Simulation summary

Within r²SCAN, CaCuF6 (R-3m) is found to have a states at the Fermi level of 0.22 per eV per atom.
Sc₆C₂PSe₃ (C2/m) was studied in r²SCAN, where its states at the Fermi level equals 0.20 per eV per atom.
Within r2SCAN+rVV10, PdBa₄SI₂ (P2/m) is found to have a states at the Fermi level of 0.51 per eV per atom.
Within r²SCAN, RuCa₂N₃ (Cmce) is found to have a states at the Fermi level of 0.44 per eV per atom.
Ti4PN2 (Cmcm) was studied in r²SCAN, where its states at the Fermi level equals 0.60 per eV per atom.
Sc2CoSb (P21/m) was studied in r²SCAN, where its states at the Fermi level equals 0.053 per eV per atom.
Ca₄Sr₂As₃F₂ (I4/mmm) was studied in r²SCAN, where its states at the Fermi level equals 0.30 per eV per atom.
Sn₂Au₃Mg₈ (Cmmm) was studied in r²SCAN, where its states at the Fermi level equals 0.23 per eV per atom.
Rh₂LiSi (Fm3̄m) was studied in r²SCAN, where its states at the Fermi level equals 0.23 per eV per atom.
Within r2SCAN+U, Rb5Np2F12 (P-1) is found to have a states at the Fermi level of 0.49 per eV per atom.
Sc₃Te₂Se₂ (C2/m) was studied in r2SCAN+rVV10, where its states at the Fermi level equals 0.41 per eV per atom.
Au₄MgSc₂Ca (R3̄m) was studied in r²SCAN, where its states at the Fermi level equals 0.54 per eV per atom.